Calculated properties

| Formula | Space group | Functional | Difference between the lowest direct and fundamental band gaps (E_dir − Eg) in DD-r2SCANH [eV] |
|---|---|---|---|
| KB3O5 | Cc | DD-r²SCANH | 0.00 |
| KB2H7 | Pbca | DD-r²SCANH | 0.05 |
| delafossite CuAlO2 | R-3m | DD-r²SCANH with spin-orbit coupling | 0.49 |
| chalcopyrite LiGaTe2 | I-42d | DD-r²SCANH with spin-orbit coupling | 0.19 |